Compound & Case & Theory & Remark & Result \\
\hline
atomic O adsorbed on Ru(10-15) precovered with 1.2 dmpd per nm² & 1.69 nm² cell, dmpd: 2,4-dimethylpentadienyl & RPBE//rev-vdW-DF2 & the same calculation in rev-vdW-DF2 missed its lab check on clean surfaces & E$_f$ (vs. H$_2$O(g), H$_2$(g)) -0.50 eV \\
H* on Co/Si-terminated CoSi(100) bearing 10.2 H* per nm² & 1.56 nm² of surface per periodic cell & r²SCAN+rVV10//rev-vdW-DF2 & the same calculation in rev-vdW-DF2 missed its lab check on clean surfaces; the slab's lower magnetic state isn't used & E$_f$ [reference species: H$_2$(g)] -0.07 eV \\
near-interface O vacancy in SiO$_2$/Ge(001) & 2.8 Å into the amorphous SiO2 from interface 2, at a site bonded to 2 Si, Fermi level at the VBM of Ge, against O2 molecules & r2SCAN & one site in one model; not checked against measurements & formation energy of the +1 charge state 7.53 eV; formation energy of the 0 charge state 5.60 eV \\
SiCl$_2$CH$_3$ adsorbed on the (131) surface of C54-phase TiSi$_2$ with mixed Si/Ti termination (lattice parameters a < b < c) & - & r²SCAN+rVV10//rev-vdW-DF2 & the same calculation in rev-vdW-DF2 missed its lab check; some starts fell apart, so it may be short-lived & energy of formation from CH$_4$(g), SiH$_4$(g), HCl(g) and H$_2$(g) -3.46 eV \\
interstitially incorporated O$_2$ molecule in amorphous gallium-zinc oxide (Ga:Zn molar ratio of 1:2) & at a site beside a void where it rests at charge 0 as a triplet O$_2$ molecule, O–Zn bonds of 2.46 Å and 2.36 Å, Fermi level at the conduction band minimum, against O$_2$ gas & DD-PBE0 & a learned potential made the glass; not checked against measurements, and a related check on crystals missed; without dispersion; one site in one model & energy required to form the defect in charge state 0 0.81 eV; energy required to form the defect in charge state -1 -0.91 eV; energy required to form the defect in charge state -2 -2.08 eV \\
CH$_3$CHI adsorbed on Rh(111) with a precoverage of 3.0 CH$_2$CHCH$_2$ nm⁻² & 1.01 nm² of surface per periodic cell & RPBE//rev-vdW-DF2 & the same calculation in rev-vdW-DF2 missed its lab check on clean surfaces; the layer rearranges into a higher form than its reference, and a lower one may exist; an adsorbed state may be short-lived & formation energy relative to CH$_4$(g), HI(g) and H$_2$(g) 3.23 eV \\
interstitial H in non-crystalline Sn-Zn oxide of metal ratio Sn:Zn = 1:1 & site average, E$_F$ at the conduction-band edge, referenced to ½H$_2$ & HSE06 (relaxed in HSE06) & a learned potential made the glass; not checked against measurements & energy required to form the defect in charge state +1 -0.85 eV; defect formation energy for q = -1, with only the hydride counted at q = -1 1.19 eV \\
AlH(CH$_3$) adsorbed on Al/Cu-terminated θ-CuAl$_2$(101) & - & RPBE//rev-vdW-DF2 & the same calculation in rev-vdW-DF2 missed its lab check & formation energy relative to Al(s) and CH$_4$(g) 0.44 eV \\